{"compound": "gas-phase dissociative electron attachment e⁻ + SnMeCl3 → SnMeCl2 + Cl⁻", "method": "B2GP-PLYP-D3(BJ)//ωB97X-D3(BJ)", "remark": "not checked against measurements", "minimum energy thermochemically required for the reaction at 0 K [eV]": 0.22}
{"compound": "the gas-phase ion-pair formation e⁻ + acnac → CH3NCCHC(O)CH3⁺ + CH3⁻ + e⁻", "system": "parent molecule: the neutral radical of the 4-methylamino-3-penten-2-onato ligand", "method": "r2SCAN-D4//ωB97X-D3(BJ)", "remark": "not checked against measurements", "minimum energy thermochemically required for the reaction at 0 K [eV]": 9.65}
{"compound": "H⁻ + TiHF⁺ ion-pair channel of gas-phase TiH2F under electron impact", "method": "B2GP-PLYP-D3(BJ)//ωB97X-D3(BJ)", "remark": "not checked against measurements", "minimum energy thermochemically required for the reaction at 0 K [eV]": 9.75}
{"compound": "gas-phase ion-pair formation e⁻ + Te(OMe)2 → Te(OMe)⁻ + OCH3⁺ (rearranged) + e⁻", "method": "PBE0-D3(BJ)//ωB97X-D3(BJ)", "remark": "not checked against measurements", "minimum energy thermochemically required for the reaction at 0 K [eV]": 7.73}
{"compound": "I⁻ + AlF2⁺ ion-pair channel of gas-phase AlF2I under electron impact", "method": "B2GP-PLYP-D3(BJ)//ωB97X-D3(BJ)", "remark": "not checked against measurements", "minimum energy thermochemically required for the reaction at 0 K [eV]": 9.20}
{"compound": "gas-phase ion-pair formation e⁻ + Co(C2Me2)(CO)(NO) → Co(C2Me2)(NO)⁻ + CO⁺ + e⁻", "system": "C2Me2: 2-butyne", "method": "B2GP-PLYP-D3(BJ)//ωB97X-D3(BJ)", "remark": "not checked against measurements", "minimum energy thermochemically required for the reaction at 0 K [eV]": 14.80}
{"compound": "Cl-atom loss on electron ionization of gaseous SnClI3 (products: SnI3⁺ + Cl + 2 e⁻)", "method": "PBE0-D3(BJ)//ωB97X-D3(BJ)", "remark": "not checked against measurements", "minimum energy thermochemically required for the reaction at 0 K [eV]": 11.03}
{"compound": "the gas-phase dissociative electron attachment e⁻ + SnH → Sn⁻ + H", "method": "r2SCAN-D4//ωB97X-D3(BJ)", "remark": "not checked against measurements", "minimum energy thermochemically required for the reaction at 0 K [eV]": 1.17}